Calculated properties

[r2SCAN with semicore states] amorphous InGaZnO₄ quenched at 270 K/ps, Zn atom (bonded to 5 O at 2.00 to 2.43 Å), sample 6, generated by quenching, no defect introduced (remark: such values missed their lab check; a learned potential made the glass): ⁶⁷Zn NMR quadrupolar coupling parameter C_Q = 22.3 MHz
[DFT-r2SCAN] amorphous oxide with a metal composition of In:Ga:Zn = 1:3:6, Zn atom (bonded to 5 O; 3.65 Å from the defect) at interstitial H (charge -1; as a hydroxyl; nearest metals Ga at 2.3 Å, Zn at 2.4 Å, Zn at 2.7 Å, Zn at 2.8 Å and In at 3.0 Å) (remark: such values missed their lab check; a learned potential made the glass; metals trap two of the electrons, and in HSE06 such forms are almost never as stable as charge +1): ⁶⁷Zn NMR quadrupolar coupling parameter C_Q = 19.4 MHz, electric field gradient asymmetry parameter = 0.89
[HSE06 on r2SCAN geometries] amorphous In-Ga-Zn oxide (In:Ga:Zn = 5:1:6), Zn atom (bonded to 4 O at 1.92 to 2.08 Å) (the higher in coupling of 2 such), defect-free, quenched sample 3 (remark: such values missed their lab check; a learned potential made the glass): ⁶⁷Zn NMR quadrupolar coupling parameter C_Q = 22.7 MHz